[TM] Pd2Ge (palladium germanide) (P31m, trigonal): DOS within ~0.4 eV of E_F = 0.239 states/eV per atom
[LDA+U] FeIn2O4 (iron indium oxide) (I41/amd, tetragonal): maximum local spin moment = 3.761 μ_B
[r²SCAN+D3(BJ)] Mg9In2Sn intermetallic (P4/mmm, tetragonal), neutral interstitial N atom (N_i), 24-atom supercell, referenced to the pure elements (remark: doubtful): defect formation enthalpy ΔH_f = -2.15 eV
[HSE] IrRh2Co4 intermetallic (C2/m, monoclinic), (100) surface, d_slab = 4.2 Å: DOS within ~0.2 eV of E_F = 0.340 states/eV per atom, spin polarization ratio near the Fermi energy = -8.71 %, maximum local spin moment = 2.337 μ_B
[GGA-PBEsol] D019 TiCo3(0001) slab, d_slab = 8.2 Å (remark: doubtful): DOS within ~0.2 eV of E_F = 1.111 states/eV per atom
[EAM (force field)] Fe2PtNi intermetallic (R-3m, rhombohedral): G_VRH = 42.69 GPa, modulus of elasticity (Hill average) = 117.5 GPa, elastic stiffness constant C11 = 258.7 GPa, elastic stiffness constant C12 = 130.2 GPa, elastic stiffness constant C13 = 96.60 GPa, elastic stiffness constant C33 = 267.2 GPa
[GGA-PBEsol] In7N3P3As (Cm, monoclinic), Pb atom occupying an In lattice site (Pb_In) (site 3 of 7), site fraction 1/14 (remark: doubtful: it relaxed to a cell whose proportions differ from the given one's by over 8%): energy of substitution = 1.41 eV
[RPA@r²SCAN] Sc3AsSeS (Imm2, orthorhombic): energy relative to the composition-weighted average of Sc3AsSe2 and Sc3AsS2 in their Immm forms = 6.325 meV atom⁻¹
[GGA-PBEsol] MgRh2ZnGa2 intermetallic (P-3m1, trigonal), neutral Zn-on-Mg antisite defect (Zn_Mg), 36-atom simulation cell: DOS within ~0.4 eV of E_F = 0.413 states/eV per atom
[HSE] Cs5AuBr4 (cesium gold bromide) (I4/mmm, tetragonal), (100) surface, d_slab = 10.2 Å: average nearest-neighbor distance = 3.555 Å, film thickness (nucleus to nucleus) = 7.893 Å, shortest interatomic distance = 3.536 Å
[SevenNet-l3i5 (machine-learned potential)] CaPd4Al6 intermetallic (P-6m2, hexagonal), Pt atom occupying a Pd lattice site (Pt_Pd) (9-fold site), site fraction 1/12: energy of substitution = -0.96 eV
[r²SCAN] Cr2NiB2 (chromium nickel boride) (P4/mbm, tetragonal), neutral B-on-Ni antisite defect (B_Ni), 40-atom supercell, referenced to the pure elements: defect formation enthalpy ΔH_f = 1.07 eV